- barium strontium rhenium nitride BaSrReN3 in P63/mmc: DFT-r2SCAN volume 20.8 Å³/atom
- Tl2Cr2GeTe6 in C2/m: r2SCAN+rVV10 volume 29.4 Å³/atom
- CeUO4 in R-3m: r2SCAN+U volume 13.7 Å³/atom
- Co2AuZn3 in Cmmm: DFT-r2SCAN volume 13.4 Å³/atom
- intermetallic ScTiAu4 in P4/mmm: DFT-r2SCAN volume 17.6 Å³/atom
- calcium rhodium silicide Ca2Rh3Si in P63/mmc: DFT-r2SCAN volume 17.1 Å³/atom
- intermetallic FrRb2Ga9 in I-4m2: DFT-r2SCAN volume 25.4 Å³/atom
- La2IrB10 in Pbam: DFT-r2SCAN volume 10.9 Å³/atom